DFT results

At the PET-OMat-S (machine-learned potential) level, Y2Ga2Se [R-3m] shows an elastic constant C44 of 55.48 GPa, a Poisson's ratio (Hill average) of 0.205, a longitudinal speed of sound in a polycrystal of 4.762 km/s, a transverse speed of sound in a polycrystal of 2.900 km/s and an elastic Debye temperature of 337.6 K.
According to PET-OMAD-S (machine-learned potential), tetragonal tantalum trialuminide [P4/mmm, No. 123] has an elastic constant C44 of 26.95 GPa, a Poisson's ratio (Hill average) of 0.340, a longitudinal speed of sound in a polycrystal of 4.883 km/s, a transverse speed of sound in a polycrystal of 2.403 km/s and an elastic Debye temperature of 316.7 K.
At the PET-MAD-S 1.6 (machine-learned potential) level, MgHg2Te3 [I-4m2] shows an elastic constant C44 of 16.78 GPa, a Poisson's ratio (Hill average) of 0.377, a longitudinal speed of sound in a polycrystal of 2.834 km/s, a transverse speed of sound in a polycrystal of 1.258 km/s and an elastic Debye temperature of 129.4 K.
At the PBEsol level, cubic MgTiCu2 [Fm-3m, No. 225] shows an elastic constant C44 of 86.12 GPa, a Poisson's ratio (Hill average) of 0.283, a longitudinal speed of sound in a polycrystal of 5.713 km/s, a transverse speed of sound in a polycrystal of 3.143 km/s and an elastic Debye temperature of 430.8 K.
At the PET-OMat-S (machine-learned potential) level, ScSbFe2O6 [R3] (remark: not the ground state) shows an elastic constant C44 of 70.28 GPa, a Poisson's ratio (Hill average) of 0.311, a longitudinal speed of sound in a polycrystal of 6.913 km/s, a transverse speed of sound in a polycrystal of 3.623 km/s and an elastic Debye temperature of 530.9 K.
At the HSE06 level, cubic ScZnCoGa [F-43m, No. 216] shows an elastic constant C44 of 59.90 GPa, a Poisson's ratio (Hill average) of 0.404, a longitudinal speed of sound in a polycrystal of 4.761 km/s, a transverse speed of sound in a polycrystal of 1.907 km/s and an elastic Debye temperature of 264.4 K.
According to PBEsol, BeCdSn2As4 [I-42m] has an elastic constant C44 of 41.62 GPa, a Poisson's ratio (Hill average) of 0.277, a longitudinal speed of sound in a polycrystal of 4.328 km/s, a transverse speed of sound in a polycrystal of 2.403 km/s and an elastic Debye temperature of 273.8 K.
At the MACE-MPA-0 (machine-learned potential) level, hexagonal Ti3Ir2NiAl3 [P-62m, No. 189] shows an elastic constant C44 of 82.77 GPa, a Poisson's ratio (Hill average) of 0.296, a longitudinal speed of sound in a polycrystal of 5.367 km/s, a transverse speed of sound in a polycrystal of 2.889 km/s and an elastic Debye temperature of 390.9 K.
At the MACE-MPA-0 (machine-learned potential) level, rhombohedral BaMgAg2 [R-3m, No. 166] shows an elastic constant C44 of 11.00 GPa, a Poisson's ratio (Hill average) of 0.255, a longitudinal speed of sound in a polycrystal of 2.905 km/s, a transverse speed of sound in a polycrystal of 1.667 km/s and an elastic Debye temperature of 178.2 K.
At the MACE-MPA-0 (machine-learned potential) level, tetragonal MgY2Zn [P4/mmm, No. 123] shows an elastic constant C44 of 40.24 GPa, a Poisson's ratio (Hill average) of 0.269, a longitudinal speed of sound in a polycrystal of 4.243 km/s, a transverse speed of sound in a polycrystal of 2.385 km/s and an elastic Debye temperature of 269.3 K.
At the MACE-MPA-0 (machine-learned potential) level, trigonal Na6O2S [P-31m, No. 162] shows an elastic constant C44 of 16.26 GPa, a highest zone-centre vibration of the computed cell of 371.2 cm⁻¹, a Poisson's ratio (Hill average) of 0.265, a longitudinal speed of sound in a polycrystal of 4.994 km/s, a transverse speed of sound in a polycrystal of 2.824 km/s and an elastic Debye temperature of 341.1 K.
According to SevenNet-l3i5 (machine-learned potential), RbSr2O6I [R-3] has an elastic constant C44 of 22.21 GPa, a Poisson's ratio (Hill average) of 0.284, a longitudinal speed of sound in a polycrystal of 4.327 km/s, a transverse speed of sound in a polycrystal of 2.376 km/s and an elastic Debye temperature of 305.2 K.
According to SevenNet-0 (machine-learned potential), tetragonal Ba2MgS2Cl2 [I4/mmm, No. 139] has an elastic constant C44 of 4.21 GPa, a highest zone-centre vibration of the computed cell of 304.5 cm⁻¹, a Poisson's ratio (Hill average) of 0.369, a longitudinal speed of sound in a polycrystal of 3.718 km/s, a transverse speed of sound in a polycrystal of 1.694 km/s and an elastic Debye temperature of 184.9 K.
At the PET-MAD-S 1.6 (machine-learned potential) level, Ga4AlBP6 [P3m1] shows an elastic constant C44 of 50.46 GPa, a Poisson's ratio (Hill average) of 0.240, a Vickers hardness (empirical estimate) of 8.358 GPa, a longitudinal speed of sound in a polycrystal of 6.613 km/s, a transverse speed of sound in a polycrystal of 3.867 km/s and an elastic Debye temperature of 480.3 K.
According to MACE-MPA-0 (machine-learned potential), tetragonal Ca2SbBr [P4/mmm, No. 123] has an elastic constant C44 of 19.35 GPa, a Poisson's ratio (Hill average) of 0.243, a longitudinal speed of sound in a polycrystal of 4.181 km/s, a transverse speed of sound in a polycrystal of 2.438 km/s and an elastic Debye temperature of 255.9 K.
At the EAM (force field) level, rhombohedral Ti2TaMo2 [R-3m, No. 166] shows an elastic constant C44 of 59.71 GPa, a Poisson's ratio (Hill average) of 0.313, a longitudinal speed of sound in a polycrystal of 5.315 km/s, a transverse speed of sound in a polycrystal of 2.775 km/s and an elastic Debye temperature of 360.1 K.
According to MACE-MPA-0 (machine-learned potential), tetragonal silver zinc phosphate [I-4, No. 82] has an elastic constant C44 of 26.06 GPa, a Poisson's ratio (Hill average) of 0.337, a longitudinal speed of sound in a polycrystal of 4.265 km/s, a transverse speed of sound in a polycrystal of 2.116 km/s and an elastic Debye temperature of 290.3 K.
According to PET-OMat-S (machine-learned potential), tetragonal ZrRuAu2 [P4/mmm, No. 123] has an elastic constant C44 of 97.78 GPa, a Poisson's ratio (Hill average) of 0.323, a longitudinal speed of sound in a polycrystal of 4.382 km/s, a transverse speed of sound in a polycrystal of 2.241 km/s and an elastic Debye temperature of 289.8 K.
According to PBEsol, cubic TiNiCuAl [F-43m, No. 216] has an elastic constant C44 of 109.0 GPa, a Poisson's ratio (Hill average) of 0.320, a longitudinal speed of sound in a polycrystal of 6.318 km/s, a transverse speed of sound in a polycrystal of 3.254 km/s and an elastic Debye temperature of 464.3 K.
According to vdW-DF-cx, rhombohedral K3BiF6 [R3, No. 146] has an elastic constant C44 of 11.27 GPa, a highest zone-centre vibration of the computed cell of 427.3 cm⁻¹, a Poisson's ratio (Hill average) of 0.357, a longitudinal speed of sound in a polycrystal of 3.587 km/s, a transverse speed of sound in a polycrystal of 1.693 km/s and an elastic Debye temperature of 210.3 K.
According to PET-OMAD-S (machine-learned potential), alpha-MgH2 [P42/mnm] has an elastic constant C44 of 32.34 GPa, a Poisson's ratio (Hill average) of 0.273, a longitudinal speed of sound in a polycrystal of 7.945 km/s, a transverse speed of sound in a polycrystal of 4.443 km/s and an elastic Debye temperature of 682.8 K.
At the PET-OMAD-S (machine-learned potential) level, rhombohedral Al2W5 [R-3m, No. 166] shows an elastic constant C44 of 47.90 GPa, a Poisson's ratio (Hill average) of 0.365, a longitudinal speed of sound in a polycrystal of 4.568 km/s, a transverse speed of sound in a polycrystal of 2.103 km/s and an elastic Debye temperature of 283.6 K.
According to PET-OMat-S (machine-learned potential), rhombohedral Zn6S3Se2Te [R3m, No. 160] has an elastic constant C44 of 23.96 GPa, a Poisson's ratio (Hill average) of 0.290, a longitudinal speed of sound in a polycrystal of 4.508 km/s, a transverse speed of sound in a polycrystal of 2.451 km/s and an elastic Debye temperature of 287.0 K.
According to PBEsol, Ti3TaC2As2 [P3m1] has an elastic constant C44 of 175.8 GPa, a Poisson's ratio (Hill average) of 0.290, a longitudinal speed of sound in a polycrystal of 6.393 km/s, a transverse speed of sound in a polycrystal of 3.475 km/s and an elastic Debye temperature of 488.8 K.
According to Stillinger-Weber (force field), tetragonal Zn4SSeTe2 [I-42m, No. 121] has an elastic constant C44 of 37.48 GPa, a highest zone-centre vibration of the computed cell of 409.6 cm⁻¹, a Poisson's ratio (Hill average) of 0.324, a longitudinal speed of sound in a polycrystal of 4.909 km/s, a transverse speed of sound in a polycrystal of 2.507 km/s and an elastic Debye temperature of 286.3 K.
According to PET-MAD-S 1.6 (machine-learned potential), trigonal SnGe4C [P3m1, No. 156] has an elastic constant C44 of 34.54 GPa, a Poisson's ratio (Hill average) of 0.289, a Vickers hardness (empirical estimate) of 5.091 GPa, a longitudinal speed of sound in a polycrystal of 4.529 km/s, a transverse speed of sound in a polycrystal of 2.465 km/s and an elastic Debye temperature of 296.7 K.
According to PET-OMat-S (machine-learned potential), trigonal barium metatantalate [P-31m, No. 162] has an elastic constant C44 of 26.88 GPa, a Poisson's ratio (Hill average) of 0.322, a longitudinal speed of sound in a polycrystal of 4.466 km/s, a transverse speed of sound in a polycrystal of 2.289 km/s and an elastic Debye temperature of 302.1 K.
At the PBEsol level, tetragonal Ba2Zn2PSbF2 [P4mm, No. 99] shows an elastic constant C44 of 28.08 GPa, a Poisson's ratio (Hill average) of 0.291, a longitudinal speed of sound in a polycrystal of 3.910 km/s, a transverse speed of sound in a polycrystal of 2.124 km/s and an elastic Debye temperature of 253.9 K.
At the r2SCAN level, tetragonal CaCoCu2O4 [P4/mmm, No. 123] (remark: doubtful) shows an elastic constant C44 of 9.94 GPa and a Poisson's ratio (Hill average) of 0.348.
According to PET-MAD-S 1.6 (machine-learned potential), tetragonal YCuIn3 [I4mm, No. 107] has an elastic constant C44 of 21.09 GPa, a Poisson's ratio (Hill average) of 0.337, a longitudinal speed of sound in a polycrystal of 3.821 km/s, a transverse speed of sound in a polycrystal of 1.895 km/s and an elastic Debye temperature of 224.2 K.
According to PET-OMat-S (machine-learned potential), tetragonal Hg5SeTe4 [I-4m2, No. 119] has an elastic constant C44 of 20.30 GPa, a Poisson's ratio (Hill average) of 0.318, a longitudinal speed of sound in a polycrystal of 2.634 km/s, a transverse speed of sound in a polycrystal of 1.360 km/s and an elastic Debye temperature of 137.7 K.
According to PET-OMat-S (machine-learned potential), RuNi2Cu [P-6m2] has an elastic constant C44 of 70.06 GPa, a Poisson's ratio (Hill average) of 0.320, a longitudinal speed of sound in a polycrystal of 5.518 km/s, a transverse speed of sound in a polycrystal of 2.838 km/s and an elastic Debye temperature of 413.8 K.